Calculated properties

* cubic Cu (No. 225), substitutional Mn-Cl pair (both on Cu sites), 108-site cell, d_pair = 2.45 Å, site-to-site distance 2.53 Å, 4 host neighbors in common: PBEsol on rescaled r²SCAN geometries (remark: the same calculation in r2SCAN missed its lab check on indium's pairs in Cu and Ag) binding energy (positive if they attract) 0.062 eV
* hexagonal Ru (No. 194), substitutional-interstitial Al-B pair (Al on the Ru site), 96-site supercell, pair separation 4.51 Å, 1 common host neighbor, B coordinated by 6 Ru: RPBE on rescaled r²SCAN geometries (remark: not checked against measurements; the interaction reaches far, so further shells and periodic images may matter) binding energy (positive if they attract) 0.075 eV
* cubic Mo (No. 229), interstitial-interstitial H–O complex, supercell with 108 lattice sites: PBEsol on rescaled r²SCAN geometries (remark: not checked against measurements) binding energy (of the most stable configuration found, positive if they attract) 0.207 eV
* tetragonal CuAl₂ (No. 140), substitutional-interstitial Ru-O pair (Ru on the Cu site), θ structure, 96-site cell, d = 3.82 Å, 1 host atom neighbouring both, O with 4 Al neighbours: r2SCAN (remark: not checked against measurements) binding energy (positive if they attract) 0.124 eV
* Rh (Fm-3m), Al-H pair (Al on Rh's site and interstitial H), 108-site supercell, 3.30 Å apart, sharing 3 host neighbours, H beside 6 Rh: RPBE on rescaled r²SCAN geometries (remark: not checked against measurements) binding energy (positive if they attract) 0.049 eV
* orthorhombic NiSi (No. 62), C-O pair (both atoms off-center substitutionals on Ni sites), MnP-type, 96-site supercell, r = 2.54 Å (lattice-site spacing 2.65 Å), sharing 1 host neighbour(s), Si neighbours: 4 for C, 3 for O: RPBE on rescaled r²SCAN geometries (remark: not checked against measurements; may include binding to the vacancies beside the guests; the interaction reaches far, so further shells and periodic images may matter) binding energy (positive if they attract) 1.351 eV